Calculated properties

| crystal | space group | system | functional | result |
|---|---|---|---|---|
| orthorhombic RhBiO$_{3}$ (011) | Pnma, #62 | terminated by half a layer of Rh, with O and Bi beneath | DFT-r2SCAN | outer atoms move out from slab middle (Rh) -0.68 Å |
| monoclinic AlGaO$_{3}$ (100) | C2/m, #12 | O-terminated, with AlO beneath | DFT-r2SCAN | outer atoms move out from slab middle (O) -0.04 Å |
| Rh₂NdGe₂ | I4/mmm, #139 | (001) facet, a half-occupied layer of Nd termination above Ge | DFT-r2SCAN | outer atoms move out from slab middle (Nd) -0.47 Å |
| Sb2Te3 | C2/m | (10-1) surface, ending in Te over Sb | r2SCAN+rVV10 | outer atoms move out from slab middle (Te) -0.13 Å |